First-principles data

freestanding HfO$_{2}$ membrane with (001) faces and 6 cation layers, derived from the polar oIII polymorph (Pca2_1), polar axis c, 1×2 cell, with 2 × (OH⁻ added on the positive face and H⁺ added on the negative face), doped with 1 Nb for Hf and 1 N for O per 52 Å² cell, dopants in the outermost cation layer at the polarization's negative face / one-shot HSE06 on r²SCAN+rVV10 orbitals and geometries (remark: the same calculation in r2SCAN+rVV10 missed its lab check) / segregation energy from the film's middle (negative if favorable) -1.203 eV per Nb